We ran MACE-MPA-0 (machine-learned potential) on Al3IrMg2 (space group P6_3/mmc) and found that its lowest optical phonon frequency at Γ (imaginary shown as negative) is 79.94 cm⁻¹. When WNb2Se2S4 (space group Cm) is calculated with r2SCAN+D3(BJ), the E_form is -0.98 eV/atom. We ran r2SCAN on ZnRh3Hf4(100) surface (space group I4/mmm) (4.6 Å thick film) and found that its average nearest-neighbor distance is 2.609 Å, its extent of the slab's atomic coordinates along the surface normal is 2.568 Å and its minimum interatomic distance is 2.574 Å. When a neutral titanium-on-copper antisite (next to 4 Co, 4 Cu and 6 Ti) in Cu3CoTi4 (space group I4mm) (periodic cell with 32 atoms) is calculated with r2SCAN, the mean density of states in a window of roughly ±0.4 eV centred on E_F is 0.920 states/eV per atom. We ran r2SCAN on PdNb3Ti4 (space group Pmmm) and found that its mean density of states in a window of roughly ±0.4 eV centred on E_F is 1.389 states/eV per atom. When Cu3ZnS4 (space group P-43m) is calculated with LDA, the bulk modulus B is 97 GPa. When neutral interstitial germanium in Cu2BeGeTe4 (space group I-4) (periodic cell with 40 atoms) is calculated with r2SCAN, the maximum atomic displacement in the host lattice is 1.928 Å. We ran MACE-MPA-0 (machine-learned potential) on substitutional vanadium in nickel (Ni) (1 of 27 replaced) and found that its substitution energy is -0.91 eV. When IrTa(100) surface (space group Pmma) (13.7 Å thick film) is calculated with BLYP (remark: doubtful: it includes the strain energy of another functional's geometry), the surface formation energy is 1.79 J/m². When the (001) face of beryllium diphosphide (BeP2) (space group P4_12_12) (8.5 Å thick film) is calculated with MS2, the calculated energy band gap is 1.64 eV. When ordered MgS0.5Se0.5(110) surface (space group I-42d) (6.1 Å thick film) is calculated with PBEsol+D3(BJ), the electron affinity χ is 3.18 eV. We ran r2SCAN+SOC on a gallium substitutional on antimony in Cu2Pd5Sb (space group Fmmm) (1 of 4 replaced) (remark: doubtful: it includes the strain energy of another functional's geometry) and found that its substitution energy is -0.27 eV. When a (0001) surface slab of cobalt(III) selenide (Co2Se3) (about 10 Å thick, with chromium in place of the outermost cobalt) is calculated with r2SCAN (remark: doubtful: the cells may differ in a second way, such as a distortion that only some of them made, so their differences needn't come from the stated change), the vacuum work function is 5.53 eV. When PdRbF6(11-20) surface (space group R-3m) (11.6 Å thick film) is calculated with vdW-DF3-opt1, the mean density of states in a window of roughly ±0.2 eV centred on E_F is 1.456 states/eV per atom. We ran vdW-DF2 on ordered IrIn0.2Ga0.8(110) surface (space group P4/mmm) (4.2 Å thick film) and found that its calculated energy band gap is 0.00 eV. We ran PBEsol on a (11-20) surface slab of CuSrBaGe (thickness ≈ 9 Å, indices referred to the ordered cell) and found that its mean density of states in a window of roughly ±0.2 eV centred on E_F is 0.750 states/eV per atom. We ran SOGGA on AlTa4Si(100) surface (space group I422) (12.4 Å thick film) and found that its mean density of states in a window of roughly ±0.2 eV centred on E_F is 0.758 states/eV per atom. When CdInGaGeN4 (space group I-4) is calculated with BLYP+D3, the volume is 14.0 Å³/atom. When a sheet of SnGeSe2 (space group P21/m) (2 layers) is calculated with vdW-DF-C09, the calculated energy band gap is 1.10 eV. When a (100) surface slab of AgPd2Ti2 (thickness ≈ 15 Å, indices referred to the ordered cell) is calculated with PBEsol (remark: doubtful: the cells may be in different spin or electronic states, so their differences needn't come from the stated change), the vacuum work function is 3.97 eV. When the (010) surface of Ba3Ag2Sn2 (space group C2/m) (9.9 Å film) is calculated with mBEEF (remark: doubtful: it includes the strain energy of another functional's geometry), the surface formation energy is 0.56 J/m². We ran r2SCAN on Ga substituting for In in Mg2NbRh4In (space group P4/mmm) (1 in 4) and found that its mean density of states in a window of roughly ±0.4 eV centred on E_F is 0.304 states/eV per atom. When the (101) surface of Zr4AuAs (space group P4/mcc) (4.2 Å film) is calculated with HSE12s+SOC, the vacuum work function is 3.66 eV. We ran r2SCAN on Zn2CdS3(010) surface (space group Cc) (5.9 Å thick film) and found that its calculated energy band gap is 2.53 eV.